Experiment gives CuSe (P63/mmc) a density of 5.99 g/cm³ (298 K) and a cohesive energy of 603 kJ/mol (heats of formation). r2SCAN+rVV10 gives CuSe (space group Pmmn) (no spin) a density of 6.15 g/cm3, an E_coh of 3.53 eV atom⁻¹ and a total DOS at the Fermi energy of 0.694 per eV per atom.

PBEsol predicts that orthorhombic NbFeB2 (space group Amm2) has a mean atomic volume of 9.7 Å³/atom.

r²SCAN predicts that monoclinic Ca2Cu5Co4AuGe4O24 (space group P2/m) has a mean atomic volume of 9.3 Å³/atom.

As measured, SiO2 (amorphous) has a band gap of 8.9 eV (approximate). r2SCAN0 gives cubic SiO2 (silica) (space group I-43m) a calculated band gap of 8.69 eV.

r²SCAN gives ScGa3O6 (space group Ia-3) a mean atomic volume of 10.4 Å³/atom.

r²SCAN gives orthorhombic ZnHf2O5 (space group Cmcm) a modulus of rigidity of 59 GPa and a Young's modulus of elasticity of 157 GPa.

r²SCAN gives Cr4InGeC2 (space group P63/mmc) a bulk modulus B of 125 GPa.

r2SCAN+rVV10 gives orthorhombic Mg2Ga2PN5 (space group Imm2) a density of 4.33 g/cm3, an E_compound − E_competing phases of 156 meV per atom and an E_coh of 4.56 eV atom⁻¹.

r2SCAN+rVV10 gives trigonal Pd2Au2MoTe5 (space group P312) a mean atomic volume of 23.9 Å³/atom.

r²SCAN predicts that orthorhombic NdCo2In (space group Pmma) (remark: 4f moments left out; the magnetic order is undecided) has a magnetization M of 0.92 Bohr magnetons per atom.

r²SCAN predicts that hexagonal W3Ru3Cd (space group P-6m2) has a mean atomic volume of 15.5 Å³/atom.

r²SCAN gives the (101) surface of monoclinic Co2AsP (space group P21/m) a γ_surf of 1.23 J m-2.

r2SCAN+U predicts that cubic Al3MoO6 (space group Ia-3) has a bulk modulus B of 195 GPa.

r²SCAN gives monoclinic InPaO4 (space group C2/c) an optical dielectric constant calculated with r2SCAN of 5.19.

r2SCAN+U gives Mn13O16(PO4)2 (space group F222) a maximum local magnetic moment of 4.37 μ_B, a Js of 1.48 T and an energy of the lowest non-ferromagnetic order relative to the ferromagnetic state of 4 meV per magnetic atom.

r²SCAN gives Sr2MnS3 (space group Pnma) a mean atomic volume of 24.1 Å³/atom.